First-principles data

1. Li2MgGeO4 [Pmn21], at 300 K: r2SCAN meta-GGA lattice thermal conductivity (a) 25 W/(m K), lattice thermal conductivity (b) 12 W/(m K), lattice thermal conductivity (c) 20 W/(m K)
2. CoPtRuO6 [P-31c], at 300 K: r2SCAN+U (remark: metallic, and in good metals electrons carry most of the heat; the lattice part leaves out scattering by electrons, so may be too high) lattice thermal conductivity (a) 10 W/(m K), lattice thermal conductivity (b) 10 W/(m K), lattice thermal conductivity (c) 6.4 W/(m K)
3. ordered Hg0.5Zn0.5S [No. 115], calculated at 300 K: r2SCAN meta-GGA lattice thermal conductivity (a) 2.9 W/(m K), lattice thermal conductivity (b) 2.9 W/(m K), lattice thermal conductivity (c) 1.3 W/(m K)
4. YP5 [No. 11], calculated at 600 K: r2SCAN meta-GGA lattice thermal conductivity (a) 3.5 W/(m K), lattice thermal conductivity (b) 5.4 W/(m K), lattice thermal conductivity (c) 4.8 W/(m K)
5. Sr2Ti4O9F2 [No. 12], calculated at 300 K: r2SCAN meta-GGA lattice thermal conductivity (a) 2.0 W/(m K), lattice thermal conductivity (b) 3.3 W/(m K), lattice thermal conductivity (c) 2.1 W/(m K)
6. Ag2MnCr2S6 [C2/m], at 600 K: r2SCAN meta-GGA lattice thermal conductivity 2.8 W/(m K), isotopically pure lattice thermal conductivity 2.8 W/(m K), lattice thermal conductivity in 100 nm grains 2.6 W/(m K), lattice thermal diffusivity 1.4 mm²/s, isochoric heat capacity 1.96 MJ/(m³ K), heat capacity weighted anharmonic linewidth percent of frequency 6.9
7. La2YAgS5 [Cmc21], at 300 K: r2SCAN meta-GGA lattice thermal conductivity (a) 1.1 W/(m K), lattice thermal conductivity (b) 0.54 W/(m K), lattice thermal conductivity (c) 0.54 W/(m K)
8. orthorhombic Ca2Ge, calculated at 600 K: r2SCAN meta-GGA lattice thermal conductivity 1.0 W/(m K), isotopically pure lattice thermal conductivity 1.0 W/(m K), lattice thermal conductivity in 100 nm grains 0.91 W/(m K), lattice thermal diffusivity 0.69 mm²/s, isochoric heat capacity 1.47 MJ/(m³ K), heat capacity weighted anharmonic linewidth percent of frequency 4.5
9. NaCrGe2O6 [No. 15], calculated at 300 K: r2SCAN+U lattice thermal conductivity 4.6 W/(m K), isotopically pure lattice thermal conductivity 4.6 W/(m K), lattice thermal conductivity in 100 nm grains 3.5 W/(m K), lattice thermal diffusivity 1.7 mm²/s, isochoric heat capacity 2.65 MJ/(m³ K), heat capacity weighted anharmonic linewidth percent of frequency 2.3
10. Hg2GeO4 [No. 70], calculated at 600 K: r2SCAN+rVV10 lattice thermal conductivity (a) 1.3 W/(m K), lattice thermal conductivity (b) 0.81 W/(m K), lattice thermal conductivity (c) 2.6 W/(m K)
11. Ga2SbP [P-4m2], at 600 K: r2SCAN+rVV10 lattice thermal conductivity (a) 13 W/(m K), lattice thermal conductivity (b) 13 W/(m K), lattice thermal conductivity (c) 10 W/(m K)
12. ordered Sr0.75Ca0.25O [No. 65], calculated at 300 K: r2SCAN meta-GGA lattice thermal conductivity (a) 7.0 W/(m K), lattice thermal conductivity (b) 6.3 W/(m K), lattice thermal conductivity (c) 7.4 W/(m K)